A surface Hf atom (bonded to 6 O, and to F of the adsorbate; 2.0 Å below the adsorbate-free surface's top heavy atom) beside reacted HF (split into F (on Hf) and H (on O)) on monoclinic HfO₂(1̄11) hydroxylated to 2.3 bridged and 2.3 terminal OH groups/nm² (θ = 0.76 nm⁻²) was studied in r2SCAN ΔSCF on r2SCAN+rVV10 geometries (remark: its lab check passed, but had no case like this; its calibration, in a metal, may not carry over; other products may be lower; less sure for a transition metal in a compound), where its Hf 4f7/2 binding energy (referenced to the vacuum level of the adsorbate-free surface, calibrated to one measured line) equals 21.47 eV.